Simulation summary

Crystal; Theory; Lattice constant a [Å]; Lattice constant c [Å]; Density [g/cm³]; Mean distance to the nearest neighbour [Å]; Shortest distance between two atoms [Å]; experiment
tellurium-I; GGA-PBEsol; 4.314; 5.962; 6.617; 2.911; 2.911; a = 4.45, c = 5.93 Å (298 K), density = 6.24 g/cm³ (hexagonal (trigonal symmetry), 298 K)